Simulation summary

Calculations on Ba₂InSbO₆ (Fm-3m) with DFT (LDA) yield a heat of formation of -2.49 eV per atom.